| Crystal | Symmetry | System | Theory | Theoretical band gap [eV] |
|---|---|---|---|---|
| Y3InGa3AlN8 | Pm | +3% uniaxial strain along [001], other dimensions held | DFT-r2SCAN | 1.4 |
| HfO4Zr | No. 115 | -1% biaxial strain in the (001) plane | HSE06@PBE | 6.4 |
| F2SiSnTe2 | No. 31 | - | HSE06@PBE | 1.0 |
| Ge2MgO6Zn | No. 146 | +0.8% uniaxial strain along [0001] | DFT-PBEsol | 2.9 |